Simulation summary

clean copper (111) surface, reaction HfCl4 → HfCl3* + Cl* at a full inhibitor layer of p-toluidine (bound by toluidine → C7H8N* + ½ H2; 4.0 per nm²), 1.48 nm² cell by r2SCAN+rVV10 (remark: not checked against measurements; the inhibitors move aside, over an unknown barrier; the top may be a constrained point on the way into the layer) → transition-state energy (relative to the separated reactants) 0.69 eV, shift of the transition-state energy by the inhibitor (inhibited less uninhibited surface, each at its best site) 1.80 eV
amorphous SiO2 with 4.1 OH per nm², reaction O-H* + HfCl4 → O-HfCl3* + HCl at a full inhibitor layer of octylphosphonic acid (bound by OctPO3H2 + OH* → PC8H18O3* + H2O; 4.1 per nm²), less one molecule per cell,, 1.45 nm² cell by r2SCAN+rVV10 (remark: not checked against measurements; one patch of a glass that a learned potential made; the reference layer relaxed to a lower form; the slab has a lower form; the top may be a constrained point on the way into the layer) → transition-state energy (relative to the separated reactants) -0.34 eV, shift of the transition-state energy by the inhibitor (inhibited less uninhibited surface, each at its best site) 0.39 eV
bare W(110), reaction Hf(NMe2)4 → Hf(NMe2)3* + NMe2* (Hf(NMe2)4 = tetrakis(dimethylamido)hafnium) at a full inhibitor layer of diethyl disulfide (bound by Et2S2 → 2 C2H5S*; 2.7 per nm²), less one molecule per cell,, 1.48 nm² cell by rev-vdW-DF2//r2SCAN+rVV10 (remark: not checked against measurements; an unconfirmed saddle; the inhibitors move aside, over an unknown barrier; the reference layer relaxed to a lower form) → transition-state energy (relative to the separated reactants) -0.09 eV, activation barrier (from the adsorbed state) 0.70 eV, shift of the transition-state energy by the inhibitor (inhibited less uninhibited surface, each at its best site) 2.92 eV
bare TiN(100), reaction [C4H7O2]* + Mo(CO)6 → [C4H7O2]Mo(CO)5* + CO at a full inhibitor layer of butanoic acid (bound by nPrCOOH → C4H7O2* + ½ H2; 5.6 per nm²), less one molecule per cell,, 1.78 nm² cell by optB88-vdW//r2SCAN+rVV10 (remark: not checked against measurements; a higher saddle may lie on the way; an unconfirmed saddle) → transition-state energy (relative to the separated reactants) 0.92 eV, activation barrier (from the adsorbed state) 1.47 eV
clean ruthenium (0001) surface, reaction [C4H9S]* + TiI4 → I* + [C4H9S]TiI3 at a full inhibitor layer of butanethiol (bound by BuSH → C4H9S* + ½ H2; 5.7 per nm²), 1.57 nm² cell by optB88-vdW//r2SCAN+rVV10 (remark: not checked against measurements; a higher saddle may lie on the way; an inhibitor lifts off the surface, over an unknown barrier; includes a rearrangement of the surface; the top may be a constrained point on the way into the layer) → transition-state energy (relative to the separated reactants) 1.87 eV
clean molybdenum (110) surface, reaction Ta(NtBu)(NMe2)3 → Ta(NtBu)(NMe2)2* + NMe2* (Ta(NtBu)(NMe2)3 = (tert-butylimido)tris(dimethylamido)tantalum) at a full inhibitor layer of aniline (bound by aniline → C6H6N* + ½ H2; 2.6 per nm²), less one molecule per cell,, 1.54 nm² cell by optB88-vdW//r2SCAN+rVV10 (remark: not checked against measurements; from a constrained structure, not a true saddle) → transition-state energy (relative to the separated reactants) -0.57 eV, shift of the transition-state energy by the inhibitor (inhibited less uninhibited surface, each at its best site) 2.88 eV
amorphous Si3N4, surface groups: 4.3 NH2/nm² + 4.3 NH/nm², reaction [C8H17O3P]H* + HfCp(NMe2)3 → [C8H17O3P]Hf(C5H5)(NMe2)2* + HNMe2 (HfCp(NMe2)3 = (cyclopentadienyl)tris(dimethylamido)hafnium) at a full inhibitor layer of octylphosphonic acid (bound by OctPO3H2 + NH2* → PC8H18O3* + NH3; 4.3 per nm²), less one molecule per cell,, 1.16 nm² cell by r2SCAN+rVV10 (remark: not checked against measurements; its edge-sharing tetrahedra may be unusually reactive; one patch of a glass that a learned potential made; the reference layer relaxed to a lower form; the slab has a lower form) → transition-state energy (relative to the separated reactants) 0.81 eV, activation barrier (from the adsorbed state) 1.54 eV, reaction energy (from the separated reactants to the adsorbed products) -0.80 eV, reaction energy (from the separated reactants to the separated products) 0.07 eV
amorphous HfO2 with 6.7 F per nm², reaction MoO2Cl2 → MoO2Cl* + Cl*, 1.19 nm² cell by rev-vdW-DF2//r2SCAN+rVV10 (remark: r2SCAN+rVV10 missed its lab check on barriers; one patch of a glass that a learned potential made; the slab has a lower form) → transition-state energy (relative to the separated reactants) 0.16 eV